DFT results

CaTi$_{4}$S$_{8}$ (C2/m) / DFT-r2SCAN / mean atomic volume: 22 Å3/atom
Mn4PaSnS8 (R3m) / DFT-r2SCAN / enthalpy of formation: -1.1 eV per atom